Calculated properties

perovskite-structured KNbO3, (001) film at +2% biaxial strain, space group Amm2 | r²SCAN+rVV10 (remark: not checked against measurements) | avg. bond distance for K: 2.843 Å | smallest nearest-neighbor distance around K: 2.727 Å | effective number of neighbours coordinating potassium: 11.7 | maximum potassium offset with respect to its site in the ideal structure: 0.14 Å | avg. bond distance for Nb: 1.955 Å | smallest nearest-neighbor distance around Nb: 1.869 Å